Computed values

Compound	System	Method	Remark	Initial-state In 1s core-level shift (CLS) from the mean In binding energy in the defect-free film [eV]	Change in the atom's initial-state In 1s binding energy on introducing the defect [eV]
amorphous In-Ga-Zn oxide (In:Ga:Zn = 4:2:3)	In atom (neighbours O at 2.12, 2.12, 2.22, 2.23 and 2.41 Å; H at 1.78 Å; nearest metal Ga at 3.33 Å; 1.78 Å from the defect) at an O vacancy holding two H (charge 0; as two H on metals; the missing O was bonded to 3 In; nearest metals In at 2.0 Å, In at 2.2 Å, In at 2.3 Å, Ga at 3.0 Å and Zn at 3.1 Å)	DFT (r2SCAN)	not checked against measurements; a learned potential made the glass; with the core hole its sign may differ	0.12	0.21